Computed values

* rhombohedral PZT 50/50 (Pb2ZrTiO6) [R3m, rhombohedral], substitutional Fe on the Ti site, μi = μi(pure element) for every species: r2SCAN with HSE06 band edges (remark: not checked against measurements) formation energy (EF = Eg/2) 5.45 eV, thermodynamically stable charge state at EF = E_VBM + Eg/2 -1 e
* β-Si3N4(0001) with respective NH2 and NH surface densities of 6.0 and 6.0 nm⁻², reaction N-SiH2Me* + NH3 → N-SiHMe(NH2)* + H2 (co-reactant's ligand exchange; following N-H* + SiH3Me → N-SiH2Me* + H2; the grafted Si is bonded to one NH of the surface), A_cell = 1.50 nm²: r2SCAN+rVV10 E_HOMO (slab, vs. vacuum, after reaction, any gas product removed) -4.49 eV, lowest unoccupied energy level of the product slab with respect to vacuum, without any gaseous by-product -0.65 eV, difference in surface-normal dipole per cell, reacted surface without any gaseous product minus the step's starting surface (positive towards the vacuum) -0.04 e Å
* hexagonal molybdenum phosphide (MoP) [P-6m2, hexagonal], substitutional Hf on the Mo site: r2SCAN (remark: not checked against measurements) Hf impurity formation energy, referenced to bulk Hf and bulk Mo -0.65 eV
* N on O's site near the interface of monoclinic HfO2(001) on amorphous SiO2, 0.5 Å from interface 2 on the monoclinic HfO2 side, 2 Hf + 1 Si neighbours: HSE06 (remark: one site in one model; involves a charge at which the stack's own anions bond to each other; this method missed its lab check) E_opt(+2→+1) above the valence-band top of monoclinic HfO2 2.31 eV, E(q = +1, geometry of q = +2) − E(q = +1, relaxed geometry) 1.36 eV, configuration coordinate displacement ΔQ for the +2/+1 transition 3.3 amu^½ Å
* a-InGaZnO (In:Ga:Zn = 2:1:2), In atom (bonded to 5 O at 2.08 to 2.30 Å), defect-free, melt-quenched sample 5: r2SCAN with semicore states (remark: such values missed their lab check, which had only other elements; a learned potential made the glass) quadrupole coupling constant C_Q of ¹¹⁵In 264 MHz
* Ir-site Zn in amorphous Ir45Ta55, mean across local environments, one per site: r2SCAN (remark: a learned potential made the glass) Bader charge on the Zn atom 0.00 e, Bader region volume of the Zn atom 12.6 Å³, magnetic moment of the zinc atom, m(Zn) 0 Bohr magnetons, distance between Zn and the closest atom 2.55 Å
* bare tetragonal SrTiO3(001), TiO2-ended, ordered monolayer of the carboxylic acid C5H10O2 (R-COOH → RCOO* + H*, R = butyl, H* on a surface anion), 4.95 molecules/nm², 3 per cell: rev-vdW-DF2 number of gauche dihedrals in the tail chains 0 per cell, mean count of surface attachment bonds 1.33 per molecule, average adsorbate–substrate bond length d(O–Ti) 2.00 Å
* Si0.5Ge0.5(100)-(2×1), with one H on each dimer atom, etch step (*Ge)2(*SiH)Ge• + CH2F2(g) → (*Ge)2(*SiH)GeF + CH2F(g) (the dangling bond taking F from CH2F2), 1.22 nm² cell: transition-state theory on r2SCAN+rVV10 (remark: this method missed its lab check on barriers; one random arrangement of the alloy; semilocal DFT tends to lower or remove radicals' barriers) base-10 logarithm of the reaction rate in s⁻¹ per unoccupied site, starting from the gaseous reactant at 1 Torr and 25 °C -13.5, base-10 logarithm of the reaction rate in s⁻¹ per unoccupied site, starting from the gaseous reactant at 1 Torr and 250 °C -6.3, base-10 logarithm of the reaction rate in s⁻¹ per unoccupied site, starting from the gaseous reactant at 1 Torr and 600 °C -2.1, log₁₀ of the surface reaction rate constant k (s⁻¹) from the adsorbed state at 25 °C -6.5, log₁₀ of the surface reaction rate constant k (s⁻¹) from the adsorbed state at 250 °C 1.9
* MoCl4 adsorbed on the CH3-precovered Si-terminated Mo3Si(110) surface (7.4 CH3/nm²), slab cell with a surface area of 1.35 nm²: r2SCAN+rVV10//rev-vdW-DF2 (remark: the same calculation in rev-vdW-DF2 missed its lab check on clean surfaces; the layer has a lower arrangement that the search missed) adsorption energy ΔE_ads (exothermic negative) -0.41 eV
* entrance-channel complex of the protolysis WBr5(g) + CH3CH(CH3)OH(g) → W(CH3CH(CH3)O)Br4(g) + HBr(g), doublet state: ωB97X-D3(BJ) ΔS with respect to the free reactants at 298 K and 1 bar -178.1 J/(mol K), q_Hirshfeld (first reactant fragment) -0.23 e, α minus β electron population on the first reactant's atoms 1.00
* gallium phosphide (GaP), substitutional Ni on the Ga site, lowest-energy configuration for each charge state: DD-r2SCAN (remark: the spin is unsure; not checked against measurements) V_rel (q = 0) -6.1 Å³, slope of the defect formation energy versus biaxial strain in the (001) plane (tensile positive) for charge state 0 39 meV/%, ∂E_form/∂ε for [110] uniaxial loading with free lateral relaxation, tensile strain positive, charge 0 19 meV/%
* bare Al(100) following sulfur adsorption, 18.9 × 10¹⁴ cm⁻² S added, reaction 1/2 S2(g) → S(surface), 1.27 nm² slab cell: r2SCAN+rVV10 (remark: this method missed its lab check; a rebuilt layer, which a real surface needn't reach) mean energy of reaction for building up this coverage from zero -2.70 eV, ΔEr averaged over the coverage interval starting at 12.6 nm⁻² and ending at this coverage -2.76 eV
* the reaction Al(N(CH3)2)(dmap)* → Al(N(CH3)2)* + dmap* on Al-terminated NiAl(100), dmap: 1-dimethylamino-2-propoxide: RPBE//rev-vdW-DF2 (remark: this method puts whole depositions too far uphill) reaction energy E_rxn, non-interacting separate adsorbates 0.01 eV
* In2O3 (Ia-3) with H on 1.04% of the O sites (4.8×10²⁰ cm⁻³), periodic array of neutral dopants, at the undoped r2SCAN lattice, no spin-orbit coupling: r2SCAN (remark: the same calculation in HSE06 missed its lab check) calculated energy gap change of the dopant-free host with an equal number of excess electrons in a homogeneous neutralizing background -0.009 eV, increase in the absorption threshold energy on adding the same number of electrons to the undoped host in jellium 0.846 eV, optical mass m_opt with the donors replaced by host atoms and jellium at the same free-electron count 0.329 m_0, bare plasma frequency ωp of the dopant-free host with equally many electrons in jellium 1.41 eV
* ScF3(100) at its fivefold site, ligand transfer F* + Si(CH3)3(NMe2) → NMe2* + SiF(CH3)3, which hands NMe2 to a top Sc atom (originally bonded to 5 F), 1.62 nm² cell: RPBE//r2SCAN+rVV10 (remark: r2SCAN+rVV10 missed its lab check on barriers) Ea from the adsorbed state 1.95 eV, energy of the transition state relative to the isolated reactants 2.06 eV, activation energy of the reverse reaction, measured from the adsorbed products 1.30 eV
* cubic strontium fluoride (SrF2) [Fm-3m, cubic], fluorite structure, (001)[110] shear, other stress components relaxed: PBEsol Cauchy shear stress at 1.4% shear strain 0.44 GPa, Cauchy shear stress at 3.5% shear strain 1.10 GPa, Cauchy shear stress at 7% shear strain 2.17 GPa, Cauchy shear stress at 10.5% shear strain 3.18 GPa, Cauchy shear stress at 14% shear strain 4.08 GPa, Cauchy shear stress at 17.5% shear strain 4.87 GPa
* amorphous organosilicate dielectric (SiCOH) with a CH2 bridge fraction of 0.25 (model composition Si32C16O48H32), reaction Si-C + CH3OH → Si-OCH3 + H-C of one molecule with one Si-C bond, single site chosen for a low-energy transition state: bond length 1.86 Å, Si under attack with 3 O and 1 C neighbors, departing C with 2 H and 2 Si neighbors and angles to the bond of 110°, 110° and 112°: r2SCAN+rVV10 (remark: this method missed its lab check on reaction energies; the glass is a bond-switching model) product-state energy with the free molecule plus empty glass as the zero of energy (negative = more stable) -0.92 eV
* amorphous In-Ga-Zn oxide (In:Ga:Zn = 3:1:2), In atom (with a share of the trapped electrons; neighbours O at 2.06, 2.09 and 2.15 Å; nearest metal In at 2.92 Å; 1.46 Å from the defect) at an O vacancy (charge 0; the missing O was bonded to 3 In and 1 Ga; nearest metals In at 1.5 Å, Ga at 1.8 Å, In at 2.3 Å, In at 2.4 Å and Zn at 3.0 Å): r2SCAN (remark: not checked against measurements; a learned potential made the glass; it may ionize in a larger cell; with the core hole its sign may differ) initial-state contribution to the In 1s binding energy shift from the average over In atoms in the defect-free film 0.48 eV, In 1s BE shift (initial state only, same atom, defective minus pristine) 0.15 eV
* diamond-cubic Ge [Fd-3m], vacancy of Ge next to interstitial H, at the measured lattice, charge -2, spin 1/2, about Cs symmetry, nucleus: Ge with 4 Ge at 2.45 to 2.46 Å, 4.27 Å from the atom with the most spin, mean of 2 alike: DD-PBE0 on HSE06 geometries (remark: probably depends on the cell's size; sensitive to the k-mesh) spin density integrated over the atom's Voronoi cell 0.019 electrons
* otherwise hydrogen-terminated Si(110) surface, band of the antisymmetric deformation of GeH3 bonded to Si (4 modes per cell) at the reacting site after the step Ge2H6(g) → GeH3* + GeH3* (at two top atoms that face each other across a trough (bare Si and bare Si)), 1.3 nm² per periodic cell: rev-vdW-DF2 (remark: the product may have lower forms) intensity-weighted centroid of the harmonic frequencies 844 cm^-1
* HfZrO4 [Pc], Co on Hf's site, polar orthorhombic phase, Hf and Zr in alternate (001) planes, charge -1, spin 2, about C1 symmetry, nucleus: O with 1 Co at 2.01 Å, 1 Hf at 2.02 Å and 1 Zr at 2.13 Å, 2.01 Å from the atom with the most spin: r2SCAN on HSE06 geometries (remark: in a test radical the isotropic part was over 25% off the all-electron value) Fermi contact hyperfine coupling a_iso of ¹⁷O -16.3 MHz, ¹⁷O anisotropic HFCC A_aniso (A∥ = A_iso + 2A_aniso) -3.96 MHz
* bare MgO(100), C atom (bonded to H and 2 C, and to Mg of the surface) of intact adsorbed hexafluoroacetylacetone (enol), coverage 0.71 per nm²: PBEsol ΔSCF on r2SCAN+rVV10 geometries (remark: its lab check passed, but had no case like this; at best metastable, as a reacted form is lower; a bond of the surface opens) C 1s BE (vs. E_vac of the adsorbate-free surface, one-point calibration to experiment) 288.68 eV
* amorphous Ga-Zn oxide (Ga:Zn = 1:5), O atom (bonded to 1 Ga and 3 Zn at 1.93 to 2.05 Å), defect-free, quenched sample 3: r2SCAN with semicore states (remark: such values missed their lab check; a learned potential made the glass) ¹⁷O quadrupole coupling C_Q (eQV_zz/h) -2.31 MHz
* amorphous InGaZnO4, reaction Zn-O + H2S → Zn-SH + H-O of one molecule with one Zn-O bond, mean over 3 typical bonds: r2SCAN+rVV10 (remark: this method missed its lab check on reaction energies; a learned potential made the glass; the search is unsure in glasses with a metal; many such bonds gave no path; at some sites it includes a lasting rearrangement of the glass) product-state energy with the free molecule plus empty glass as the zero of energy (negative = more stable) 1.45 eV